Crystal	Symmetry	Case	Functional	Remark	Energy of substitution [eV]
CsCl-type RhAl	-	substitutional Pt impurity at the Rh site, 1-in-16 replacement	PET-OMat-S (machine-learned potential)	-	0.46
6H-Ba₄Ta₂O₉	P6₃/m	substitutional S impurity at the O site (5-fold site), 1-in-18 replacement	HSE06 hybrid DFT	doubtful	2.80
Sr₂Ga₃	C2/c	substitutional Al impurity at the Ga site (site 3 of 3), 1-in-18 replacement	MACE-MPA-0 (machine-learned potential)	-	0.47
B11 TiAg	P4/nmm	Sn substituting for Ti, 1 in 16	SOGGA	doubtful: it includes the strain energy of another functional's geometry	-0.41
CuAu-ordered CuInS2	P-4m2	Li substituting for Cu, 1 in 8	DFT (PBEsol)	-	-1.72
Ir₂PdSn₄	R3̄m	substitutional Zn impurity at the Sn site (6-fold site), 1-in-16 replacement	optB88-vdW	doubtful: it includes the strain energy of another functional's geometry	0.50
NiAs-type MgTe	P6₃/mmc	substitutional Sr impurity at the Mg site, 1-in-24 replacement	MACE-MPA-0 (machine-learned potential)	-	-1.16
CaRhAl₅	P4/mmm	substitutional Ga impurity at the Al site (12-fold site), 1-in-20 replacement	SOGGA11	-	-0.21